Simulation summary

MS1 run on TiCoGe [P-62m], at 10 GPa finished: density of states within about 0.2 eV of the Fermi energy = 0.446 states/eV per atom, near-E_F spin polarization = 16.35 %, maximum local spin moment = 0.873 μB
mBEEF run on C54 Ge2Ti, +0.5% biaxial strain in the (010) plane finished: density of states within about 0.2 eV of the Fermi energy = 0.352 states/eV per atom
AM05 run on rutile VO2 [P42/mnm] finished: density of states within about 0.2 eV of the Fermi energy = 0.535 states/eV per atom, near-E_F spin polarization = 84.13 %, maximum local spin moment = 1.022 μB
OFR2 run on Ga6MoNb [No. 123] finished: density of states within about 0.2 eV of the Fermi energy = 0.273 states/eV per atom, near-E_F spin polarization = 59.07 %, maximum local spin moment = 0.706 μB
TM run on La2RhNiB2N2 [P-4m2] finished: density of states within about 0.2 eV of the Fermi energy = 0.292 states/eV per atom
PBEsol run on IrNi5 [P-62m], at 16 GPa finished: density of states within about 0.2 eV of the Fermi energy = 1.589 states/eV per atom, near-E_F spin polarization = -45.46 %, maximum local spin moment = 0.682 μB
PBEsol+D3(BJ)+SOC run on AgBaGaMg [No. 160] finished: density of states within about 0.2 eV of the Fermi energy = 0.657 states/eV per atom, mean Fermi velocity ⟨v_F⟩ = 3.537 10⁵ m/s
LDA run on Li7Rh [No. 225], +2.25% shear strain between [001] and [110] finished: density of states within about 0.2 eV of the Fermi energy = 0.402 states/eV per atom, ΔE vs. the undeformed cell = 0.484 meV/atom, shear component of the stress tensor = 0.467 GPa
r²SCAN run on AsIn5Sb4 [No. 65] finished: density of states within about 0.2 eV of the Fermi energy = 0.439 states/eV per atom
TASK run on AlBa4InSb2Sn2 [No. 6], on the lattice of Ba4AlInSn2As2 finished: density of states within about 0.2 eV of the Fermi energy = 0.062 states/eV per atom
WC run on CuInSn [P4mm] finished: density of states within about 0.2 eV of the Fermi energy = 0.414 states/eV per atom
r2SCAN+rVV10 run on MoTe2 [No. 186], on the lattice of ZrTe2 finished: density of states within about 0.2 eV of the Fermi energy = 0.860 states/eV per atom
r²SCAN run on Cu3Pt4 [No. 146], -1.5% uniaxial strain along [1-100] finished: density of states within about 0.2 eV of the Fermi energy = 0.752 states/eV per atom, ΔE vs. the undeformed cell = 1.933 meV/atom, longitudinal stress in uniaxial tension (+) or compression (−) = -2.985 GPa
rev-vdW-DF2 run on CdI2-type Te2Zr, +1.6% uniaxial strain along [1-100] finished: density of states within about 0.2 eV of the Fermi energy = 0.328 states/eV per atom, mean Fermi velocity ⟨v_F⟩ = 4.536 10⁵ m/s, ΔE vs. the undeformed cell = 1.414 meV/atom, longitudinal stress in uniaxial tension (+) or compression (−) = 1.033 GPa
vdW-DF-cx run on Fe2MnNi [No. 123], -0.8% biaxial strain in the (001) plane (remark: doubtful) finished: density of states within about 0.2 eV of the Fermi energy = 1.116 states/eV per atom, mean Fermi velocity ⟨v_F⟩ = 3.051 10⁵ m/s, near-E_F spin polarization = 5.36 %, maximum local spin moment = 1.735 μB
r2SCAN+SOC run on Pt8Rh [No. 139], +1.5% uniaxial strain along [001], other dimensions held finished: density of states within about 0.2 eV of the Fermi energy = 1.687 states/eV per atom, ΔE vs. the undeformed cell = 3.748 meV/atom, longitudinal stress in uniaxial tension (+) or compression (−) = 4.975 GPa
HISS run on TeY [No. 187] finished: density of states within about 0.2 eV of the Fermi energy = 1.139 states/eV per atom, mean Fermi velocity ⟨v_F⟩ = 3.296 10⁵ m/s
WC+SOC run on Mo3Rh [Pm-3n] finished: density of states within about 0.2 eV of the Fermi energy = 1.351 states/eV per atom
PBEsol run on Ba2CoO6Se [No. 225] finished: density of states within about 0.2 eV of the Fermi energy = 0.572 states/eV per atom, near-E_F spin polarization = -88.49 %, maximum local spin moment = 2.525 μB
r²SCAN run on Au2CuPbSe4 [No. 121] finished: density of states within about 0.2 eV of the Fermi energy = 0.563 states/eV per atom
r²SCAN run on Ru2Nb2C3 [C2/m], on the lattice of Cr2Nb2C3 finished: density of states within about 0.2 eV of the Fermi energy = 0.449 states/eV per atom
LDA+SOC run on TaV2Si6 [C222], at 2.5 GPa finished: density of states within about 0.2 eV of the Fermi energy = 0.481 states/eV per atom
PBEsol run on CuMn2Se4 [No. 12] finished: density of states within about 0.2 eV of the Fermi energy = 0.712 states/eV per atom, near-E_F spin polarization = -24.08 %, maximum local spin moment = 2.978 μB
PBEsol run on TiRuRhAl [F-43m], -2.4% biaxial strain in the (110) plane finished: density of states within about 0.2 eV of the Fermi energy = 0.061 states/eV per atom, ΔE vs. the undeformed cell = 23.29 meV/atom, mean in-plane stress σ_∥ (positive = tensile) = -11.87 GPa
mBEEF run on InB4P4Sb [Imm2] finished: density of states within about 0.2 eV of the Fermi energy = 0.047 states/eV per atom
PBEsol run on CaIn2Rh [No. 63] finished: density of states within about 0.2 eV of the Fermi energy = 0.495 states/eV per atom
HSE06 run on AgAu2Pb [Cmc21], -1.5% biaxial strain in the (100) plane finished: density of states within about 0.2 eV of the Fermi energy = 0.274 states/eV per atom, ΔE vs. the undeformed cell = 0.514 meV/atom, mean in-plane stress σ_∥ (positive = tensile) = -0.510 GPa
MS2 run on Po3Sc4Te [No. 221] finished: density of states within about 0.2 eV of the Fermi energy = 0.778 states/eV per atom
PBEsol run on CoGeSr2 [No. 160], +2% uniaxial strain along [0001] finished: density of states within about 0.2 eV of the Fermi energy = 1.020 states/eV per atom
r²SCAN run on NiPdSi4Zr2 [No. 6] finished: density of states within about 0.2 eV of the Fermi energy = 0.517 states/eV per atom
r²SCAN run on Au2LaLi2 [No. 139], +1.6% biaxial strain in the (001) plane, other dimensions held finished: density of states within about 0.2 eV of the Fermi energy = 0.464 states/eV per atom, ΔE vs. the undeformed cell = 4.140 meV/atom, mean in-plane stress σ_∥ (positive = tensile) = 1.903 GPa
r²SCAN run on CoPd2PtSi4 [No. 6] finished: density of states within about 0.2 eV of the Fermi energy = 0.265 states/eV per atom